DFT results

* Ga3AlAs4 [No. 156], -1.5% [0001] uniaxial strain: TPSS calculated smallest direct gap 0.714 eV; vs experiment: Ga0.75Al0.25As (alloy, F-43m): band gap = 1.81 eV (film, 300 K, direct, reflectivity)
* Zr3Ge3N8 [No. 146]: DFT-PBE calculated smallest direct gap 2.172 eV